DFT results

Within r2SCAN, SrPtGa in P2₁3 is found to have a density of states within about 0.4 eV of the Fermi level of 0.469 states/eV per atom.
ZrMoSe2Te2 in P-3m1 (on the lattice of HfZrSe2Te2) was studied in r²SCAN+rVV10, where its density of states within about 0.4 eV of the Fermi level equals 0.639 states/eV per atom.
Within OFR2, Zr2Pt2Se5Te3 in Pm (-0.8% uniaxial strain along [100]) is found to have a density of states within about 0.4 eV of the Fermi level of 0.245 states/eV per atom.
Ba2CaCu2Tl2O8 in I4/mmm was studied in r2SCAN, where its density of states within about 0.4 eV of the Fermi level equals 0.139 states/eV per atom.
Within r2SCAN, Sr₃Sc₂O₇ in I4/mmm (+0.75% biaxial strain in the (001) plane) is found to have a density of states within about 0.4 eV of the Fermi level of 0.919 states/eV per atom, an energy relative to the unstrained cell of 1.100 meV/atom and a mean in-plane stress, positive in tension of 1.760 GPa.
Within AM05, MgCuSn₂Sb₄ in I4̄ is found to have a density of states within about 0.4 eV of the Fermi level of 0.353 states/eV per atom.
La₄Zr₃TiBi₂Sb₂ in C2 was studied in PBEsol, where its density of states within about 0.4 eV of the Fermi level equals 1.138 states/eV per atom, its spin polarisation near the Fermi level equals -6.43 % and its largest spin moment on one atom equals 0.150 μB.
FeSn in C2/m (spins ferromagnetic) was studied in PBEsol, where its density of states within about 0.4 eV of the Fermi level equals 0.808 states/eV per atom, its spin polarisation near the Fermi level equals -39.51 % and its largest spin moment on one atom equals 2.033 μB. Experiment gives FeSn (P6/mmm) an ordered moment of 1.55 μB (for Fe, 4.2 K).
Within PBEsol, Y₆Au₄AlGa in Cmmm is found to have a density of states within about 0.4 eV of the Fermi level of 0.643 states/eV per atom and an energy relative to the I4/mmm order of -2.101 meV/atom.
Ti₂Co₄GaAl in P4/mmm (P4/mmm order with 33% unlike pairs) was studied in r2SCAN, where its density of states within about 0.4 eV of the Fermi level equals 0.721 states/eV per atom and its energy relative to the P4/mmm order with 100% unlike pairs equals 173.5 meV/atom.
LaMn2Si2N in Cmmm (-0.5% uniaxial strain along [100]) was studied in TM, where its density of states within about 0.4 eV of the Fermi level equals 0.587 states/eV per atom and its largest spin moment on one atom equals 2.137 μB.
Within r2SCAN, CoNiGa₂ in P4/mmm (P4/mmm order with 11% unlike pairs) is found to have a density of states within about 0.4 eV of the Fermi level of 0.473 states/eV per atom, a spin polarisation near the Fermi level of 3.49 % and a largest spin moment on one atom of 0.720 μB.
TiPdGe in Pnma was studied in BEEF-vdW (remark: doubtful: the average over energy may be far from the value at the Fermi level itself, and can even change the other way), where its density of states within about 0.4 eV of the Fermi level equals 0.501 states/eV per atom.
Within AM05, Cu₂Sn₃GeTe₆ in C2/m is found to have a density of states within about 0.4 eV of the Fermi level of 0.376 states/eV per atom.
Ta₂Sn₂S₇Se in P3m1 (+4.5% shear strain between [11-20] and [1-100]) was studied in mBEEF, where its density of states within about 0.4 eV of the Fermi level equals 0.297 states/eV per atom.
Mg₅Ni₆Al in Immm was studied in mBEEF, where its density of states within about 0.4 eV of the Fermi level equals 0.504 states/eV per atom.